First-principles data

* out-diffusion of phosphorus at the (111) face of palladium, 1.7 P atoms/nm², from the most stable subsurface site within 2.15 Å of the surface to the most stable surface site: RPBE + harmonic transition-state theory on rescaled rev-vdW-DF2 geometries and vibrations (remark: not checked against measurements) decadic logarithm of the 200 °C rate coefficient in s⁻¹ 0.1, decadic logarithm of the 300 °C rate coefficient in s⁻¹ 2.3, decadic logarithm of the 400 °C rate coefficient in s⁻¹ 3.9
* (0001) surface of β-Si3N4 covered with NH2 (6.0 nm⁻²) and NH (6.0 nm⁻²), reaction N-H* + N-Ta(NH2)4* → (N)2Ta(NH2)3* + NH3 (condensation; following N-H* + TaCl5 → N-TaCl4* + HCl and then N-TaCl4* + NH3 → N-TaCl3(NH2)* + HCl and then N-TaCl3(NH2)* + NH3 → N-TaCl2(NH2)2* + HCl and then N-TaCl2(NH2)2* + NH3 → N-TaCl(NH2)3* + HCl and then N-TaCl(NH2)3* + NH3 → N-Ta(NH2)4* + HCl; the grafted Ta is bonded to one NH of the surface), lateral cell size 1.50 nm²: HSE06-D3(BJ)//r2SCAN+rVV10 (remark: not checked against measurements; may be largely strain) Ea 1.18 eV, reverse barrier from the adsorbed products 0.58 eV
* a-In–Ga–Zn–O with cation ratio In:Ga:Zn = 2:1:3, Zn atom (bonded to 4 O; 3.84 Å from the defect) at an O vacancy holding one H (charge -1; as H on metal; the missing O was bonded to 2 In and 2 Zn; nearest metals Zn at 1.7 Å, In at 1.8 Å, Zn at 2.0 Å, In at 2.4 Å and In at 3.5 Å): LAK on r2SCAN geometries (remark: such values missed their lab check; a learned potential made the glass; it may ionize in a larger cell; metals trap two of the electrons, and in HSE06 such forms are almost never as stable as charge +1) ⁶⁷Zn quadrupole coupling C_Q (eQV_zz/h) 16.2 MHz
* a-In–Ga–Zn–O with cation ratio In:Ga:Zn = 3:1:1, O atom (bonded to 4 In; 3.26 Å from the defect) at an O vacancy holding two H (charge 0; as two H on metals; the missing O was bonded to 4 In; nearest metals In at 2.1 Å, In at 2.2 Å, In at 2.4 Å, In at 2.6 Å and In at 3.8 Å): DFT (r2SCAN) (remark: such values missed their lab check; a learned potential made the glass; the structure isn't a minimum in HSE06) nuclear quadrupole coupling constant C_Q of ¹⁷O -1.94 MHz, EFG asymmetry parameter η 0.88
* near-interfacial C_i defect in the Al2O3-on-4H-SiC(0001) structure, 0.6 Å into the amorphous Al2O3 from interface 2, the C face, (000-1), of 4H-SiC against Al2O3, bonded to 1 C + 1 O at charge +2, bonded to 1 Al + 1 C + 1 O at charge -4: hybrid DFT (HSE06) (remark: one site in one model) total spin magnetic moment (q = +1) 1 Bohr magnetons, shortest bond length of the C atom, to O, charge state +1 1.221 angstrom, IAO charge of the C atom, charge state +1 0.31 e, largest Hirshfeld atomic magnetic moment, on C, in charge state +1 0.53 Bohr magnetons
* Au on Si's site with added H near the interface of SiO2 on Si0.75Ge0.25(001) strained to Si, 3.6 Å from interface 1 on the Si0.75Ge0.25 side: DFT (r2SCAN) (remark: one site in one model; shallow levels aren't counted) q(EF = E_VBM), Si0.75Ge0.25 0.00 e, stable defect charge state at EF = EC of Si0.75Ge0.25 -1 e
* a-In–Ga–Zn–O with cation ratio In:Ga:Zn = 1:4:1, O atom (bonded to 3 Ga; 3.46 Å from the defect) at interstitial H (charge -1; as a hydroxyl; nearest metals Ga at 2.4 Å, Ga at 2.4 Å, Ga at 2.5 Å, In at 2.6 Å and Ga at 2.8 Å): DFT (r2SCAN) (remark: such values missed their lab check; a learned potential made the glass; metals trap two of the electrons, and in HSE06 such forms are almost never as stable as charge +1; includes a lasting rearrangement of the glass) nuclear quadrupole coupling constant C_Q of ¹⁷O 6.24 MHz, EFG asymmetry parameter η 0.25
* bare Ge(100) p(2×2) surface with tilted dimers, F atom (bonded to Ge of the surface; F-surface Ge 1.77 Å) of reacted SF4 (split into F2S (on Ge) and 2 × F (on Ge)), coverage 0.78 × 10¹⁴ cm⁻²: HSE06 ΔSCF on r2SCAN+rVV10 geometries (remark: its lab check passed, but had no case like this; other products may be lower) F 1s core ionization energy (relative to the vacuum level of the surface with no adsorbate, calibrated using one experimental peak) 688.39 eV
* CoH(PF3)(ads) → Co(PF3)(ads) + H(ads) on CoSi2(110) with mixed Co/Si termination: RPBE//rev-vdW-DF2 (remark: this method puts whole depositions too far uphill) reaction energy with each species adsorbed separately -0.68 eV
* amorphous Ga-Zn oxide (Ga:Zn = 1:5), Ga atom (neighbours O at 1.80, 1.85, 1.88 and 1.90 Å; nearest metal Zn at 3.07 Å; 2.41 Å from the defect) at interstitial H (charge +1; as a hydroxyl; nearest metals Ga at 2.4 Å, Zn at 2.4 Å, Zn at 2.5 Å, Ga at 2.6 Å and Zn at 2.7 Å): r2SCAN ΔSCF (remark: not checked against measurements; a learned potential made the glass; without the cell's charged background, about 0.2 eV higher per unit of positive charge) Ga 2p chemical shift in binding energy, referenced to the average of all Ga sites in the defect-free film 0.35 eV
* a-In–Ga–Zn–O with cation ratio In:Ga:Zn = 10:1:1, O atom (bonded to 3 In and 1 Zn; 3.09 Å from the defect) at an O vacancy (charge +2; the missing O was bonded to 4 In; nearest metals In at 2.1 Å, In at 2.2 Å, In at 2.5 Å, In at 2.7 Å and In at 3.0 Å): DFT (r2SCAN) (remark: such values missed their lab check; a learned potential made the glass; includes a lasting rearrangement of the glass) nuclear quadrupole coupling constant C_Q of ¹⁷O 1.18 MHz, EFG asymmetry parameter η 0.65
* silicon (100) surface in the 2×1 reconstruction with one hydrogen atom at each end of every dimer, etch step (*Si)2(*SiH)Si• + COF2(g) → (*Si)2(*SiH)SiF + COF(g) (the dangling bond taking F from COF2), 1.18 nm² slab model: transition-state theory on HSE06-D3(BJ)//r2SCAN+rVV10 with a ωB97M-V cluster correction (remark: r2SCAN+rVV10 missed its lab check on barriers; semilocal DFT tends to lower or remove radicals' barriers) common logarithm of the rate in s⁻¹ per empty site for crossing the barrier from the gas at 1 Torr and 25 °C -18.5, common logarithm of the rate in s⁻¹ per empty site for crossing the barrier from the gas at 1 Torr and 250 °C -9.3, common logarithm of the rate in s⁻¹ per empty site for crossing the barrier from the gas at 1 Torr and 600 °C -4.2, log10 of the forward rate constant (s⁻¹) at 25 °C, starting from the adsorbed reactant -10.8, log10 of the forward rate constant (s⁻¹) at 250 °C, starting from the adsorbed reactant -0.7
* reaction AlH2(Me-amd)* → AlH(Me-amd)* + H* on Al/Cu-terminated η2-CuAl(001) (axes b < c < a), Me-amd: N,N'-dimethylacetamidinate: rev-vdW-DF2 (remark: the barrier may be too low, as DFT didn't follow the whole path) d(Al–H) at the transition state for the bond being cleaved 2.84 angstrom, imaginary frequency of the transition state (magnitude, rigid slab) 298 1/cm, total net Bader charge of the adsorbed species in the TS geometry -1.44 e, ZPE difference between transition state and initial state -0.07 eV
* P at the coherent interface of Ir(111) with Ru(0001), most stable interstitial site, one solute atom per 0.77 nm², matched at 1:1 surface cells, rotated by 0°, Ru strained by 0.5% and 0.5%: DFT (r2SCAN) (remark: not checked against measurements; an idealized interface, with no sites tried inside the Ru) dopant or impurity segregation energy, bulk Ir substitutional site as zero (negative if trapped) 1.43 eV
* reaction Ru(EtCp)2(g) + 31/2 O2(g) → Ru(s) + 14 CO2(g) + 6 H2(g) + 3 H2O(g): r2SCAN+rVV10//rev-vdW-DF2 (remark: this method missed its lab check, putting depositions too far uphill) electronic energy of reaction -60.31 eV, Gibbs free energy change at 200 °C for gaseous reactants and products each at 1 bar -64.58 eV, Gibbs free energy change at 300 °C for gaseous reactants and products each at 1 bar -65.32 eV, Gibbs free energy change at 400 °C for gaseous reactants and products each at 1 bar -66.09 eV
* Q³ α-cristobalite SiO2(101) surface (4.9 SiOH nm⁻²), band of the Si-O stretch of OH bonded to Hf and Si (one mode per cell) at the reacting site after the step O-HfBr3* + H2S → O-HfBr2(SH)* + HBr (earlier: HfBr4 binds at O-H and loses Br as HBr), A_cell = 1.6 nm²: DFT (PBEsol) (remark: not checked against measurements; the product may have lower forms) per-cell infrared absorption intensity for light polarized normal to the surface 58 km/mol
* H3O⁺-mediated Si–O bond hydrolysis in Si(OH)3–OSiH3 (SiO2 cluster model) in aqueous solution, 6 additional explicit waters, etchant concentration 1 mol/L, associative mechanism, alternative to the lowest-energy path located: LC-ωPBE-D3(BJ)/SMD//B3LYP-D4 (remark: this method missed its lab check; probably too high, as the hydronium must stay beside the bond) ΔG‡ at 25 °C (maximum rise in G from the reactants or any prior minimum) 78.1 kJ mol⁻¹
* gaseous SiMeBr3, name: tribromo(methyl)silane: binary-encounter-Bethe (BEB) theory on G0W0 levels//ωB97X-D3(BJ) (remark: not checked against measurements) total electron-impact ionization cross section Q_ion(100 eV) 17.4 Å², total electron-impact ionization cross section Q_ion(200 eV) 13.0 Å², total electron-impact ionization cross section Q_ion(500 eV) 7.29 Å², total electron-impact ionization cross section Q_ion(1000 eV) 4.33 Å²
* bare Mo(110), band of the C-C stretch of CH bonded to two C and Mo (mixed with the bend of CH bonded to two C and two Mo; C-C stretch of CH bonded to two C and two Mo; the 2nd highest in wavenumber of 3 such; one mode per cell) at the reacting site after the step C5H5* → C5H4* + H* (earlier: Cp is adsorbed alone), 1.1 nm² cell: DFT (PBEsol) (remark: such values missed their lab check in r2SCAN+rVV10; the product may have lower forms) harmonic frequency ω 1277 1/cm
* carbon-doped oxide (SiCOH) with one CH3 for every three Si (amorphous Si30C10O55H30 model), reaction Si-O + HBr → Si-Br + H-O of one molecule with one Si-O bond, in the final state after cleaving one typical 1.63 Å bond of a 144° Si–O–Si bridge, attacked Si center with 3 O and 1 C ligands, leaving O linked to 2 Si: r2SCAN+rVV10 (remark: the glass is a bond-switching model; the attacked bond doesn't fully break) internuclear distance r between the attacked silicon and the leaving oxygen 1.83 angstrom, Si–Br distance (attacked atom to the molecule's Br) 2.46 angstrom, d(Br_molecule–H_transferred) 3.86 angstrom, d(O_leaving–H_transferred) 0.98 angstrom
* amorphous SiOₓ with x = 1.5 (modelled as Si44O66), one triplet O2 molecule: rev-vdW-DF2 on r2SCAN+rVV10 geometries (remark: not checked against measurements; the glass is a bond-switching model; the search can miss sites where the gas takes an electron or reacts) solution energy E_sol at the lowest-energy site (gas-phase reference, negative = bound, median over 5 simulation cells) -0.24 eV
* alpha-Al2O3 [R-3c], Ge on Al's site next to Y on Al's site, charge 0, spin 1/2, about C3 symmetry, nucleus: O with 3 Al at 1.84 to 1.96 Å and 1 Ge at 1.98 Å, 1.98 Å from the atom with the most spin, mean of 3 alike: hybrid DFT (HSE06) (remark: this charge is never the stable one) ¹⁷O isotropic hyperfine coupling constant -129 MHz, anisotropic part b of the ¹⁷O hyperfine interaction (A∥ = a_iso + 2b) -18.8 MHz, ¹⁷O quadrupole coupling constant 2.59 MHz, EFG asymmetry parameter η 0.65, Voronoi atomic spin population ρ 0.113 electrons, s-projected spin magnetization within the atom's PAW sphere 0.014 electrons
* amorphous-phase Zr2Al2O7, reaction Zr-O + H2 → Zr-H + H-O of one molecule with one Zr-O bond, breaking one 2 Å bond picked to give a low-energy product, where the target Zr has 6 bonds to O and the outgoing O has 3 to Zr, the breaking one meeting the others at 103° and 126°: r2SCAN+rVV10 (remark: a learned potential made the glass) calculated Eg(Γ) before the molecule arrives 4.29 eV, calculated Γ-point band gap of the supercell in the pre-reaction complex 4.39 eV
* the reaction Al(CH3CH(CH2)CH3)(EtCp)* → Al(EtCp)* + CH3CH(CH2)CH3* on Al-terminated NiAl(100): harmonic transition-state theory on r2SCAN+rVV10//rev-vdW-DF2 (remark: the same calculation in rev-vdW-DF2 missed its lab check on barriers; an adsorbate's ring lies on the surface, and has nearly left its metal) base-10 logarithm of the forward reaction rate constant in s⁻¹ at 200 °C 7.3, base-10 logarithm of the forward reaction rate constant in s⁻¹ at 300 °C 8.2, base-10 logarithm of the forward reaction rate constant in s⁻¹ at 400 °C 8.8, base-10 logarithm of the per-site reverse rate constant in s⁻¹ at 300 °C and unit coverages 4.9
* 2H-WSe2, N_{Se}–Nb_{W}, 2H polytype, at the measured lattice, charge -1, Cs symmetry, local vibrational mode: the 2nd highest of 3: DFT (PBEsol) harmonic frequency ω 567 1/cm
* the reaction Ir(acac)(CO)2* → Ir(acac)(CO)* + CO* on Ir(111) precovered with 15.5 Zn per nm², 1.61 nm² cell, acac: acetylacetonate: harmonic transition-state theory on r2SCAN+rVV10//rev-vdW-DF2 (remark: the same calculation in rev-vdW-DF2 missed its lab check on clean surfaces' barriers; may be too fast, as any rise to the separated fragments isn't counted) base-10 logarithm of the forward reaction rate constant in s⁻¹ at 200 °C 2.9, base-10 logarithm of the forward reaction rate constant in s⁻¹ at 300 °C 4.7, base-10 logarithm of the forward reaction rate constant in s⁻¹ at 400 °C 6.0, log₁₀ of the surface reaction probability per collision from the gas phase at 300 °C -3.5
* alpha-AlF3 (01-12), 5-fold coordinated site, reaction Al(OH)2* + F* + H2O(g) → Al(OH)3* + HF(g) at a top Al atom (originally bonded to 5 F), A = 1.92 nm² per surface cell: HSE06-D3(BJ)//r2SCAN+rVV10 (remark: not checked against measurements) reaction energy for uptake of the ligand 0.42 eV
* a-In–Ga–Zn–O with cation ratio In:Ga:Zn = 1:1:2, O atom (bonded to 1 Ga and 2 Zn; 3.93 Å from the defect) at interstitial H (charge +1; as a hydroxyl; nearest metals Ga at 2.4 Å, Zn at 2.5 Å, Ga at 2.7 Å, Zn at 2.8 Å and In at 2.9 Å): LAK on r2SCAN geometries (remark: such values missed their lab check; a learned potential made the glass) nuclear quadrupole coupling constant C_Q of ¹⁷O 4.97 MHz
* ferroelectric LiNbO3 [R3c], Pd on Nb's site: hybrid DFT (HSE06) (remark: this charge state isn't settled) closest palladium–oxygen distance, charge state +7 1.87 angstrom, Δr(Pd) from the lattice site, q = +7 0.51 angstrom, closest palladium–oxygen distance, charge state +6 1.87 angstrom, Δr(Pd) from the lattice site, q = +6 0.48 angstrom
* dissociation of adsorbed CH2N into HCN* and H* on Al-terminated ZrAl3(110) (D0₂₃ structure): rev-vdW-DF2 d(C–H) at the transition state for the bond being cleaved 1.61 angstrom, imaginary frequency of the transition state (magnitude, rigid slab) 779 1/cm, total net Bader charge of the adsorbed species in the TS geometry -2.50 e, ZPE difference between transition state and initial state -0.15 eV
* Si–Ge bond oxidation in SiH2(GeH3)-GeH3 (SiGe cluster model) by aqueous H2O2, +6 explicit H2O, 1 M etchant, 1-step oxidation, alternative to the lowest route found: ωB97M-V/C-PCM//B3LYP-D4 (remark: this method missed its lab check; a structure keeps a stray imaginary mode; ωB97M-V's barriers for Ge and SiGe are far above those from measured etch rates) ΔG‡ at 25 °C (maximum rise in G from the reactants or any prior minimum) 137.5 kJ mol⁻¹
* rhombohedral TiBaO3 [R3m, rhombohedral], Au_{Ba}: hybrid DFT (HSE06) (remark: a further charge may be stable) lowest stable charge state -1 e